Calculated properties

* L21 SnMnRh₂: DFT (PBE) enthalpy of formation -0.4 eV/atom